ωB97M-V//PBE0-D3(BJ) predicts that the gas-phase reaction SnCl2(NMe3) → SnCl2 + NMe3 (remark: not checked against measurements) has a bond dissociation enthalpy at 298 K of 111.4 kJ/mol, a Gibbs energy of reaction at 298 K and 1 bar of 63 kJ/mol, a Gibbs energy of reaction at 500 K and 1 bar of 29 kJ/mol and a Gibbs energy of reaction at 700 K and 1 bar of -4 kJ/mol. ωB97M-V/SMD//B3LYP-D4 predicts that water attack on the SiN_x model cluster Si(NH₂)₂F-NHSiH₃ in the aqueous phase with rupture of the Si–N bond (6 additional explicit water molecules, pure water, associative mechanism) (remark: this method missed its lab check) has an electronic energy of the third intermediate relative to the separated reactants (adduct) of -98.9 kJ/mol, an electronic energy of the fourth transition state relative to the separated reactants (H transfer) of -38.6 kJ/mol, an electronic energy of the fourth intermediate relative to the separated reactants (adduct) of -45.7 kJ/mol, an electronic energy of the fifth transition state relative to the separated reactants (H transfer) of -45.4 kJ/mol, an electronic energy of the fifth intermediate relative to the separated reactants (adduct) of -62.1 kJ/mol and an electronic energy of the sixth transition state relative to the separated reactants (Si-N breaks) of -38.1 kJ/mol.